Computed values

formula	case	method	remark	result
clean Cu(111)	S atom (in OS; bonded to O, and to 2 Cu of the surface) of reacted SOCl2 (split into OS (on Cu) and 2 × Cl (on Cu)), surface coverage 1.14 nm⁻²	r2SCAN+rVV10	other products may be lower	r(S-O) 1.60 Å; adsorbate–surface S–Cu bond length 2.23 Å; vertical offset Δz from the highest non-H atom of the pre-adsorption surface 1.8 Å
hydroxylated monoclinic HfO2(-111) surface (2.3 terminal OH/nm², 2.3 bridging OH/nm²)	S atom (in ClOS; bonded to O and Cl, and to O of the surface) of reacted SOCl2 (split into ClOS (on Hf and O) and Cl (on Hf)), surface coverage 0.76 nm⁻²	r2SCAN+rVV10	other products may be lower	r(S-O) 1.47 Å; r(S-Cl) 2.36 Å; adsorbate–surface S–O bond length 1.50 Å; vertical offset Δz from the highest non-H atom of the pre-adsorption surface 1.1 Å